- Fr2NiF6 (#225): rMS-RPBEl theoretical largest Eg near the Fermi energy 2.325 eV, theoretical highest occupied to lowest unoccupied eigenvalue gap 2.325 eV
- Mg2NiO4 (#74), point defect Cu_Ni, 1 in 4: DD-r2SCANH theoretical largest Eg near the Fermi energy 1.456 eV, theoretical highest occupied to lowest unoccupied eigenvalue gap 1.456 eV, net magnetic moment of the simulation cell (spin only) 1 μB, maximum spin magnetic moment on a single atom 0.568 μB